[BEEF-vdW] TiSnTaS6 (Cm) (remark: doubtful: it includes the strain energy of another functional's geometry): E_form = -0.91 eV per atom
[LDA] CaN₈Sr₃Zr₄ (C2/m) (remark: doubtful: it includes the strain energy of another functional's geometry): E_form = -1.77 eV per atom
[SevenNet-l3i5 (machine-learned potential)] CGe₃Si₃Sn (Pm): E_form = 0.27 eV per atom
[PET-OMat-S (machine-learned potential)] BMg₂Pd₆ (Fm3̄m): E_form = -0.61 eV per atom
[HSE06] Mg8TaNb3O18 (P3): E_form = -2.92 eV per atom
[r2SCAN] Fe₇Ni₂ (P3̄m1): E_form = -0.04 eV per atom
[r2SCAN] Y3ZnN (Cmcm): E_form = -0.91 eV per atom
[PBEsol] AlGa₃InP₅ (Imm2): E_form = -0.39 eV per atom
[PBEsol] Ni₄P₂Yb (P4₂/mnm): E_form = -0.86 eV per atom
[PBEsol] Al₃GaN₂P₂ (Cm): E_form = -0.62 eV per atom
[LDA] Ag₂AsBa₂Sb (P6̄m2) (remark: doubtful: it includes the strain energy of another functional's geometry): E_form = -0.78 eV per atom
[vdW-DF2] SrCu2O3 (Pmmn) (remark: doubtful: it includes the strain energy of another functional's geometry): E_form = -1.61 eV per atom
[optB88-vdW] Co₃Ir₅Ru₄ (P3m1) (remark: doubtful: it includes the strain energy of another functional's geometry): E_form = 0.09 eV per atom
[LDA] CsLiPbSe₂ (C2/m) (remark: doubtful: it includes the strain energy of another functional's geometry): E_form = -1.01 eV per atom
[r2SCAN+D3(BJ)] As₄GaIn₆P₃ (R3m): E_form = -0.37 eV per atom
[MACE-MPA-0 (machine-learned potential)] CrRh₃ (P6̄m2): E_form = -0.04 eV per atom
[LDA] AlAs₂GaIn₆N₆ (Cm) (remark: doubtful: it includes the strain energy of another functional's geometry): E_form = -0.19 eV per atom
[r2SCAN] BCu₂GaS₃Se (Cc): E_form = -0.48 eV per atom
[HSE06] ordered Sn₀.₂₅Si₀.₇₅ (Cm): E_form = 0.20 eV per atom
[LDA] Fe₄GaGeMn₂ (Amm2) (remark: doubtful: it includes the strain energy of another functional's geometry): E_form = -0.07 eV per atom
[r2SCAN] Ba₂SnTe₃ (C2/c): E_form = -1.46 eV per atom
[r2SCAN] TmH₃ (thulium trihydride) (P6₃/mmc) (remark: doubtful: it includes the strain energy of another functional's geometry): E_form = -0.65 eV per atom
[AM05] Ba3SiGe2O9 (R-3m) (remark: doubtful: it includes the strain energy of another functional's geometry): E_form = -2.40 eV per atom
[WC] Hf₂Zr₇ (P6̄2m) (remark: doubtful: it includes the strain energy of another functional's geometry): E_form = 0.03 eV per atom
[PET-OMat-S (machine-learned potential)] AlCu₄Fe₂In₇ (C2): E_form = 0.10 eV per atom
[r2SCAN] KRbS₃Sn₂ (R3̄m): E_form = -0.85 eV per atom
[PBEsol] CdHg₂Se₂Te (Cmc2₁): E_form = -0.28 eV per atom
[r2SCAN+D3(BJ)] NbS₄V (C2/m): E_form = -1.20 eV per atom
[r2SCAN+SOC] Au₈Sn (I4/mmm): E_form = 0.02 eV per atom
[rVV10] SSb₆Se₃Te₅ (Cm), nanosheet, 1L: E_form = -0.10 eV per atom
[HSE06] CoFe₆MnNi₂Pd₂ (Pm) (remark: doubtful: it includes the strain energy of another functional's geometry): E_form = -0.02 eV per atom
[r2SCAN] BSe (R3m) (remark: doubtful: it includes the strain energy of another functional's geometry): E_form = -0.20 eV per atom